Simulation summary

Pb3SSeTe (Imm2) / revPBE / calculated band gap: 0.61 eV
Li₄CaSe₂I₂ (P4/mmm) / PBE+D3 / lowest optical phonon at the zone centre (negative if imaginary): 33.14 cm⁻¹
Li₃AgCl₄ (R3̄m) / SevenNet-l3i5+D3(BJ) (machine-learned potential) / bulk modulus: 36 GPa
Ni2In-type Fe₂Ge / BLYP / density of states within about 0.2 eV of the Fermi level: 0.973 states/eV per atom / spin polarisation near the Fermi level: -40.91 % / largest spin moment on one atom: 2.245 μB